{"formula": "TiVW2N2", "sg": "C222_1, orthorhombic", "case": "-3% isotropic strain within the (001) plane", "xc": "DFT-LDA", "calculated band gap [eV]": 0.00}
{"formula": "ZrNbP", "sg": "Pnma", "case": "+1.2% biaxial strain in the (001) plane", "xc": "GGA-PBEsol", "DOS within ~0.4 eV of EF [states/eV per atom]": 0.436, "strain energy per atom [meV/atom]": 5.391, "average of the two in-plane principal stresses (tension taken as positive) [GPa]": 4.433}